Calculated properties

We ran r2SCAN on Ca2Cu5Co4AuGe4O24 in #16 and found that its calculated density is 6.70 g cm⁻³, its energy relative to the most stable decomposition products is 54 meV atom⁻¹ and its atomisation energy per atom is 4.65 eV/atom.
We ran r²SCAN+rVV10 on LaBi2ScO6 in #4 and found that its calculated density is 7.93 g cm⁻³, its energy relative to the most stable decomposition products is 61 meV atom⁻¹ and its atomisation energy per atom is 5.62 eV/atom.
When ScMnAl in #129 is calculated with r²SCAN+rVV10, the calculated density is 3.77 g cm⁻³, the atomisation energy per atom is 4.08 eV/atom and the DOS at E_F is 0.509 per eV per atom.
We ran r²SCAN+rVV10 on AuRuF7 in P21/c and found that its calculated density is 5.85 g cm⁻³, its energy relative to the most stable decomposition products is -1 meV atom⁻¹ and its atomisation energy per atom is 3.50 eV/atom.
We ran r2SCAN on scandium monoboride in #166 and found that its calculated density is 3.38 g cm⁻³, its energy relative to the most stable decomposition products is 24 meV atom⁻¹, its atomisation energy per atom is 5.76 eV/atom and its DOS at E_F is 0.44 per eV per atom.
We ran r²SCAN+U on layered LiVO2 in #166 and found that its calculated density is 4.17 g cm⁻³ and its energy relative to the most stable decomposition products is -26 meV atom⁻¹. Experimentally, it has a density of 4.4 g/cm³.
When Bi2Cu2O5 in #72 is calculated with r²SCAN+rVV10, the calculated density is 8.68 g cm⁻³ and the atomisation energy per atom is 4.09 eV/atom.
When Sc2Pd5Bi3 in #156 is calculated with r²SCAN+rVV10, the calculated density is 10.09 g cm⁻³, the energy relative to the most stable decomposition products is 69 meV atom⁻¹, the atomisation energy per atom is 4.46 eV/atom and the DOS at E_F is 0.29 per eV per atom.
When YCoTiI7 in P-3 is calculated with r²SCAN+U+rVV10, the calculated density is 4.98 g cm⁻³ and the energy relative to the most stable decomposition products is 37 meV atom⁻¹.
When PdGe2 in #58 is calculated with r2SCAN, the calculated density is 7.92 g cm⁻³, the energy relative to the most stable decomposition products is 103 meV atom⁻¹, the atomisation energy per atom is 4.13 eV/atom and the DOS at E_F is 0.34 per eV per atom.
When Zn3MnVN4 in C2 is calculated with r2SCAN, the calculated density is 5.55 g cm⁻³, the energy relative to the most stable decomposition products is 62 meV atom⁻¹, the atomisation energy per atom is 3.96 eV/atom and the DOS at E_F is 0.11 per eV per atom.
We ran PBEsol on FeTi3N2 in P63/mmc and found that its calculated density is 5.89 g cm⁻³ and its DOS at E_F is 0.58 per eV per atom.
We ran r2SCAN on PtGeO3 in #6 and found that its calculated density is 10.05 g cm⁻³, its energy relative to the most stable decomposition products is 63 meV atom⁻¹, its atomisation energy per atom is 4.85 eV/atom and its DOS at E_F is 0.12 per eV per atom.
When Li5NbO4 in #194 is calculated with r2SCAN, the calculated density is 3.35 g cm⁻³, the energy relative to the most stable decomposition products is 286 meV atom⁻¹ and the atomisation energy per atom is 4.51 eV/atom.
We ran r²SCAN+rVV10 on CuCrVSe4 in #74 and found that its calculated density is 5.80 g cm⁻³, its energy relative to the most stable decomposition products is 17 meV atom⁻¹, its atomisation energy per atom is 4.12 eV/atom and its DOS at E_F is 0.35 per eV per atom.
We ran r2SCAN on Ni2C in #164 and found that its calculated density is 7.21 g cm⁻³, its energy relative to the most stable decomposition products is 38 meV atom⁻¹, its atomisation energy per atom is 5.60 eV/atom and its DOS at E_F is 0.76 per eV per atom.